Simulation summary

Q: What does HSE06 give for O on an outer site of N in free-standing monolayer WSi2N4 (remark: not checked against measurements)?
A: The formation energy when neutral (from O2 gas and N2 gas) is 0.77 eV.

Q: What does rev-vdW-DF2 give for Ti on W's site beside O on Se's site in free-standing monolayer 2H-WSe2 (remark: not checked against measurements)?
A: The formation energy when neutral (from hcp Ti, O2 gas, bcc W and solid Se) is -2.87 eV.

Q: What does HSE06 give for Ni_Hf in free-standing monolayer 1T-HfS2 (remark: a hybrid suits the metal reservoir poorly; a lower bound, as the guest's own compounds aren't counted; not checked against measurements)?
A: The formation energy when neutral (Hf-rich, with Ni from fcc Ni) is 5.76 eV and the formation energy when neutral (S-rich, with Ni from fcc Ni) is 0.44 eV.

Task: estimate the rev-vdW-DF2 result for I on Te's site in free-standing monolayer 2H-MoTe2 (remark: a lower bound, as the guest's own compounds aren't counted; not checked against measurements).
Answer: formation energy when neutral (Mo-rich, with I from solid I) 0.95 eV and formation energy when neutral (Te-rich, with I from solid I) 1.21 eV

Task: estimate the HSE06 result for N on S's site in free-standing monolayer 2H-WS2 (remark: not checked against measurements).
Answer: formation energy when neutral (from N2 gas and α-S) 2.07 eV

Q: What does rev-vdW-DF2 give for interstitial S inside the layer in free-standing monolayer MoS2 (2H) under 2% biaxial tension (remark: the same atoms are lower as another defect; not checked against measurements)?
A: The formation energy when neutral (from α-S) is 5.05 eV, the formation energy when neutral (Mo-rich) is 6.37 eV and the formation energy when neutral (S-rich) is 5.05 eV.

Task: estimate the r2SCAN+rVV10 result for W_N defect in a freestanding h-BN monolayer (remark: depends on the cell's size; not checked against measurements).
Answer: formation energy when neutral (from bcc W and N2 gas) 11.61 eV

Task: estimate the r2SCAN+rVV10 result for an adatom of Ni on free-standing monolayer 1T-SnS2 (remark: not checked against measurements).
Answer: formation energy when neutral (from fcc Ni) 0.46 eV

Q: What does rev-vdW-DF2 give for the Au adatom on the Se side of free-standing monolayer Janus 2H-MoSSe (remark: not checked against measurements)?
A: The formation energy when neutral (from fcc Au) is 2.46 eV.

Q: What does r2SCAN+rVV10 give for Sn on Se's site in free-standing monolayer SnSe (puckered) (remark: not checked against measurements)?
A: The formation energy when neutral (from α-Sn and solid Se) is 2.40 eV, the formation energy when neutral (Sn-rich) is 1.74 eV and the formation energy when neutral (Se-rich) is 3.05 eV.

Task: estimate the r2SCAN+rVV10 result for Pd on S's site in free-standing monolayer PdS2 (pentagonal) (remark: not checked against measurements).
Answer: formation energy when neutral (from fcc Pd and α-S) 2.14 eV, formation energy when neutral (S-rich) 2.79 eV and formation energy when neutral (Pd-rich) 1.82 eV

Task: estimate the HSE06 result for Ti on an outer site of S in free-standing monolayer TiS3 (remark: not checked against measurements).
Answer: formation energy when neutral (from hcp Ti and α-S) -0.65 eV, formation energy when neutral (Ti-rich) -2.14 eV and formation energy when neutral (S-rich) 3.83 eV

Q: What does r2SCAN+rVV10 give for an adatom of O on free-standing monolayer GeSe (puckered) (remark: the same atoms are lower as another defect; not checked against measurements)?
A: The formation energy when neutral (from O2 gas) is -1.32 eV.

Task: estimate the rev-vdW-DF2 result for the H-adatom–Mo-vacancy complex in a free-standing 2H-MoSe2 monolayer (remark: a lower bound, as the guest's own compounds aren't counted; not checked against measurements).
Answer: formation energy when neutral (Mo-rich, with H from H2 gas) 5.58 eV and formation energy when neutral (Se-rich, with H from H2 gas) 3.74 eV

Q: What does r2SCAN+rVV10 give for I on Se's site in free-standing monolayer InSe (remark: depends on the cell's size; a lower bound, as the guest's own compounds aren't counted; not checked against measurements)?
A: The formation energy when neutral (In-rich, with I from solid I) is 0.45 eV and the formation energy when neutral (Se-rich, with I from solid I) is 1.65 eV.

Q: What does HSE06 give for substitutional OH at the S site in a freestanding GaS monolayer (remark: not checked against measurements)?
A: The formation energy when neutral (from O2 gas, H2 gas and α-S) is -0.07 eV.